Simulation summary

[TASK] SnSr2 in #225: calculated bandgap energy = 1.20 eV